Calculated properties

Within r2SCAN meta-GGA, rutile GeO2 (P42/mnm) with F on 2.08% of the O sites (1.5×10²¹ cm⁻³) (periodic array of neutral dopants, at the undoped r2SCAN lattice, no spin-orbit coupling) (remark: not checked against measurements) is found to have an EV(doped) − EV(undoped) with the host cores aligned of -0.060 eV, a remaining spectral weight at the top of the valence band of 98 %, a percentage contribution of fluorine to the valence band maximum (VBM) of 0.2 %, an energy shift of the bottom of the conduction band on doping, with the cores of the host atoms lined up of -0.122 eV, a conduction-band-edge spectral weight after doping of 99 % and a CBM weight on F of 0.5 %. Within r2SCAN meta-GGA, GaAlAs2 (P-4m2) doped with carbon to 6.8×10²⁰ cm⁻³ (6.25% of the gallium sites) (ordered alloy, neutral dopants in a periodic supercell, undoped r2SCAN lattice parameters, without SOC) (remark: not checked against measurements) is found to have an EV(doped) − EV(undoped) with the host cores aligned of -0.013 eV, a remaining spectral weight at the top of the valence band of 97 %, a percentage contribution of carbon to the valence band maximum (VBM) of 0.5 % and a minority-minus-majority spin splitting of the valence band maximum (VBM) of 0.007 eV.